TPSS predicts that L12 HfIr3 has an average DOS within approximately ±0.2 eV of the Fermi level of 0.683 states/eV per atom and a mean carrier speed at the Fermi energy of 4.937 10⁵ m/s.
LDA predicts that AlTe (aluminum telluride) (Fm-3m, #225) (+0.75% uniaxial strain parallel to [001]) has an average DOS within approximately ±0.2 eV of the Fermi level of 0.432 states/eV per atom, a mean carrier speed at the Fermi energy of 10.02 10⁵ m/s, a strain energy per atom of 0.404 meV atom⁻¹ and a stress along the uniaxial loading direction (positive for tension) of 0.792 GPa.
rev-vdW-DF2 gives Ti3AgGa2 (P4/mmm) an average DOS within approximately ±0.2 eV of the Fermi level of 0.930 states/eV per atom.
rSCAN gives intermetallic PtAg2Cu3 (P-6m2, #187) an average DOS within approximately ±0.2 eV of the Fermi level of 0.309 states/eV per atom.
PBEsol predicts that intermetallic ZrTiTa2Mo6 (Amm2, #38) (biaxial ε∥ = -1%, (001) plane) has an average DOS within approximately ±0.2 eV of the Fermi level of 0.821 states/eV per atom, a strain energy per atom of 3.193 meV atom⁻¹ and a ⟨σ∥⟩ (tension positive) of -3.317 GPa.
LDA predicts that InGa3AsSb3 (R3m, #160) (biaxial ε∥ = -1.5%, (0001) plane) has an average DOS within approximately ±0.2 eV of the Fermi level of 0.078 states/eV per atom, a strain energy per atom of 4.820 meV atom⁻¹ and a ⟨σ∥⟩ (tension positive) of -1.857 GPa.
PBEsol gives AuPbSb (gold lead antimonide) (F-43m, #216) an average DOS within approximately ±0.2 eV of the Fermi level of 0.308 states/eV per atom, a mean carrier speed at the Fermi energy of 7.292 10⁵ m/s, a GH of 14.28 GPa, an isotropic Young's modulus in the Voigt–Reuss–Hill (VRH) scheme of 40.20 GPa, a C11 of 112.4 GPa and a C12 of 53.04 GPa.
WC gives Mn3Co (Pm-3m) (on the lattice of Mn3Ir) an average DOS within approximately ±0.2 eV of the Fermi level of 1.455 states/eV per atom, a mean carrier speed at the Fermi energy of 2.202 10⁵ m/s, a spin polarization near the Fermi level of -73.77 % and a largest atomic spin magnetic moment of 3.824 μ_B.